Computed values

When InAl₆Sb₇ (R3m, No. 160) is calculated with PBEsol, the incompressibility is 52 GPa.
When Cs₂CdSnI₆ (Fm-3m, No. 225) is calculated with PET-OMat-S (machine-learned potential), the incompressibility is 16 GPa.
We ran PBEsol on BaCaCu2Ag2 (P-3m1) and found that its incompressibility is 49 GPa.
When BaMgAsCl (P4/nmm) is calculated with PBEsol, the incompressibility is 38 GPa.
When ScAgS₂ (P3m1, No. 156) is calculated with PBEsol, the incompressibility is 80 GPa.
We ran PBEsol on GaAlAs₂ (P2₁/m, No. 11) and found that its incompressibility is 65 GPa.
When V4Ir6AlIn (I4/mmm) is calculated with PBEsol, the incompressibility is 266 GPa.
When CaThI₆ (C2/m, No. 12) is calculated with HSE06+D3(BJ), the incompressibility is 17 GPa.
When BaGeSb (P-6m2) is calculated with PET-MAD-S 1.6 (machine-learned potential), the incompressibility is 39 GPa.
When TiZnIn₂ (P4/mmm, No. 123) is calculated with PET-OMAD-S (machine-learned potential), the incompressibility is 89 GPa.
When Ge₃Si₄C₇ (R3m, No. 160) is calculated with HSE06, the incompressibility is 217 GPa.
We ran PBEsol on Ti₄AuInN₂ (P-6m2, No. 187) and found that its incompressibility is 170 GPa.
When MgCuNi₂C (P4/mmm, No. 123) is calculated with r2SCAN, the incompressibility is 173 GPa.
When Sr₂ZnNi₃Si₄N₂ (C222, No. 21) is calculated with PET-OMat-S (machine-learned potential), the incompressibility is 111 GPa.
When MgBe3Se4 (P-43m) is calculated with r2SCAN, the incompressibility is 71 GPa.
We ran PET-OMAD-S (machine-learned potential) on LaInZnSn (Pmmm, No. 47) and found that its incompressibility is 63 GPa.
We ran MACE-MPA-0 (machine-learned potential) on Ca₂MgO₃ (P-3m1, No. 164) and found that its incompressibility is 115 GPa.
We ran PET-OMat-S (machine-learned potential) on NbCoSi (F-43m, No. 216) and found that its incompressibility is 204 GPa.
When Mg4Zn2GeO8 (I4/mmm) is calculated with PBEsol, the incompressibility is 150 GPa.
When Mg₃Se₂Te (I-4m2, No. 119) is calculated with PET-OMat-S+D3(BJ) (machine-learned potential), the incompressibility is 45 GPa.
We ran PBEsol on Ca2HgNP (P4/mmm) and found that its incompressibility is 74 GPa.
We ran PBEsol on Cs₂PbCl₂At₂ (I4/mmm, No. 139) and found that its incompressibility is 15 GPa.
We ran PET-OMAD-S (machine-learned potential) on LaGaSe₂ (P2₁/m, No. 11) and found that its incompressibility is 49 GPa.
When TaOsP (P-62m, No. 189) is calculated with PBEsol, the incompressibility is 296 GPa.